Computed values

Task: estimate the optB88-vdW//rev-vdW-DF2 result for AlHF(ads) on Al3Ta(110) with Al termination (remark: the same calculation in rev-vdW-DF2 missed its lab check).
Answer: formation energy referenced to solid aluminum and HF gas -2.03 eV

Q: What does r2SCAN+rVV10 give for the reaction Si-H* + Si2H6 → Si-SiH3* + SiH4 (ligand exchange on a hydrogen-ended surface) on H/Si(100)-(2×1) with one H at each end of every dimer (cell area 1.18 nm²) (remark: not checked against measurements)?
A: The ΔE_ads of the pre-reaction complex (negative when bound) is -0.36 eV, the E_rxn (non-interacting reactants to non-interacting products) is -0.30 eV, the pre-desorption reaction energy E_rxn (vs. separated reactants) is -0.46 eV and the energy required to desorb the gaseous product is 0.16 eV.